First-principles data

WC run on YAl4N5 [I4/m] finished: calculated energy band gap = 2.37 eV
DFT (r2SCAN) run on In2Al2P3Sb [Amm2] finished: calculated energy band gap = 0.42 eV
HSE06@PBE run on AgH4YO4 [P2/m] finished: calculated energy band gap = 3.34 eV
DFT-PBEsol run on TiSi2O6 [C222], (001)-plane biaxial strain: -0.75% finished: calculated energy band gap = 4.21 eV